Computed values

1. SiOCH, modeled as methylated amorphous SiO2 with 2.8 Si-CH3 and 1.4 OH per nm², reaction C3H9Si* + NH3 → C3H11NSi + H* at a full inhibitor layer of (dimethylamino)trimethylsilane (bound by SiMe3(NMe2) + H* → SiC3H9* + C2H7N; 0.7 per nm²), 1.45 nm² slab cell, gas phase at 10 Pa: transition-state theory on optB88-vdW//r2SCAN+rVV10 (remark: r2SCAN+rVV10 missed its lab check on layers' densities and losses; one patch of a glass that a learned potential made; the slab may have a lower form) activation energy for reaction out of the adsorbed state from the Arrhenius equation at 250 °C 1.40 eV, decadic logarithm of the rate coefficient in s⁻¹ for reaction out of the adsorbed state at 250 °C -3.6, log10(k_rev/s⁻¹) at 250 °C 3.5, E_a,des of the gaseous product at 250 °C (Arrhenius) 0.90 eV, log10 k_des (k_des in s⁻¹) for the gaseous product at 250 °C 9.3, log10 γ (γ = reaction probability per collision) at 250 °C -14.6